a-SiO<sub>2</sub> (4.1 OH/nm²), reaction O-[C3H9Si]* + Hf(NO3)4 → O-Hf(NO3)3* + [C3H9Si]NO3 at a full inhibitor layer of (dimethylamino)trimethylsilane (bound by SiMe3(NMe2) + H* → SiC3H9* + C2H7N; 2.8 per nm²), less one molecule per cell,, 1.45 nm² cell, gas at 10 Pa / transition-state theory on optB88-vdW//r²SCAN+rVV10 (remark: not checked against measurements; one patch of a glass that a learned potential made; the slab has a lower form; with estimated vibrations) / log10 of the site-normalised net rate (s⁻¹) at 150 °C, parallel reactions not considered -13.4 / log10 of the site-normalised net rate (s⁻¹) at 250 °C, parallel reactions not considered -11.4 / log10 of the site-normalised net rate (s⁻¹) at 350 °C, parallel reactions not considered -10.1